DFT results

rev-vdW-DF2 gives adsorbed atomic hydrogen on the pristine β-Mo2N(001) surface (coverage of 0.69 nm⁻²) (remark: the surface is metastable, as it has a lower form) a shortest bond from adsorbate H to surface Mo of 2.12 Å. rev-vdW-DF2 gives atomic H on C-precovered Mo(110) (11.6 C/nm²) (simulation cell of 1.12 nm² in the surface plane) (remark: the surface itself rearranges; the layer has a lower arrangement that the search missed; the search may have missed a lower arrangement of the layer; may include a further rebuilding of the surface) a shortest bond from adsorbate H to surface Mo of 1.87 Å.